First-principles data

1. Fe2NiB [I-4], (141) surface: r2SCAN surface energy 2.62 J/m²
2. Ba2Mg12Zn7 [No. 174]: r2SCAN volume 22.7 Å³ per atom
3. U2C2Se [No. 164]: r2SCAN+rVV10 largest atomic moment 1.00 μB, magnetisation 0.00 T, size of the spin polarisation at Fermi level 0.00 %, lead of parallel spins over the best other order -17 meV per magnetic atom
4. LiInGeO4 [No. 62]: HSE06 calculated band gap 4.26 eV
5. Ga2SnTe [I-42d]: HSE06+D3 volume 28.7 Å³ per atom
6. Heusler Ni2HfAl, (110) surface, ISPIN = 1: r2SCAN surface energy 1.90 J/m²
7. CoGaGe [No. 11]: r2SCAN volume 14.5 Å³ per atom
8. RbLaAg2Sb2 [No. 164]: r2SCAN+rVV10 net magnetic moment 0.00 μB per atom
9. BaHfN2 [No. 129]: r2SCAN electronic permittivity by r2SCAN 6.49
10. KAgZrS3 [No. 63]: r2SCAN+rVV10 net magnetic moment 0.00 μB per atom
11. scandium pyrogermanate (Sc2Ge2O7) [No. 227], (110) surface: r2SCAN (remark: may be polar) surface energy 1.71 J/m²
12. Ti2Ta2In [No. 166], (11-20) surface: r2SCAN work function 4.23 eV
13. GdLu3S6 [P21/m]: r2SCAN density 6.54 g/cm³, energy above competing phases 3 meV/atom, cohesive energy 5.81 eV/atom
14. 1T-nickel ditelluride: r2SCAN+rVV10 density 7.68 g/cm³, energy above competing phases -22 meV/atom, cohesive energy 3.55 eV/atom, states at Fermi level 0.52 per eV per atom [observed: density 7.74 g/cm³ (CdI2 type, X-ray density, X-ray powder diffraction)]
15. Mg26CdSe27 [No. 225]: B3LYP volume 21.2 Å³ per atom
16. Rb2Sb4S7 [No. 14]: HSE06 calculated least direct gap 1.94 eV, calculated band gap with spin-orbit coupling 1.88 eV